First-principles data

Crystal	Case	Functional	Remark	Result
pristine (100) surface of TiN	reaction LaCp3 → C15H14La* + H* (by C-H scission, on the surface's metal atoms; LaCp3 = tris(cyclopentadienyl)lanthanum) at a full inhibitor layer of aniline (bound by aniline → C6H6N* + ½ H2; 4.5 per nm²), less one molecule per cell,, slab cell with a surface area of 1.78 nm²	optB88-vdW//r²SCAN+rVV10	not checked against measurements	apparent barrier (transition state vs. separated reactants) -0.12 eV; activation energy from the adsorbed state 1.09 eV; shift of the transition-state energy by the inhibitor, inhibited less uninhibited surface, each at its best site -0.03 eV
amorphous RuO2 film on Ru(0001) bearing 3.8 OH/nm² (model of the native oxide on Ru)	H2 adsorbed on a full inhibitor layer of aniline (bound by aniline + OH* → C6H6N* + H2O; 3.8 per nm²), slab cell with a surface area of 1.57 nm²	rev-vdW-DF2//r²SCAN+rVV10	r2SCAN+rVV10 missed its lab check on layers' densities and losses; its electronic state is in doubt; one patch of a glass that a learned potential made	molecular E_ads, negative for exothermic adsorption -0.05 eV